Cs3SbF6 [R3] (on the lattice of Rb3SbF6) was studied in DFT (PBEsol), where its CBM effective mass equals 1.22 m0.
wurtzite CdS (+0.5% uniaxial strain along [1-100]) was studied in mBEEF, where its CBM effective mass equals 0.18 m0. Experiment gives unstrained CdS (P63mc) an electron mass of 0.2 m_e (300 K).
PbIn2SnO6 [R-3] (at 1.5 GPa) was studied in GLLB-SC, where its CBM effective mass equals 0.34 m0.
trigonal SnSeO [P31] (-1% biaxial strain in the (0001) plane) was studied in DFT-LDA, where its CBM effective mass equals 0.26 m0.
Within DFT (PBEsol), trigonal MgZn5Se4Te2 [P31m] is found to have a CBM effective mass of 0.12 m0.
Ba2MnP2O8 [C2/m] (+1.6% biaxial strain in the (001) plane) was studied in HISS, where its CBM effective mass equals 0.83 m0.
hexagonal Ga4Se3S [P63mc] (+2.4% uniaxial strain along [1-100]) was studied in r2SCAN+D3(BJ), where its CBM effective mass equals 0.17 m0.
Within DFT (r2SCAN), orthorhombic Cu2CdSiTe4 [Ama2] (remark: doubtful) is found to have a CBM effective mass of 0.27 m0.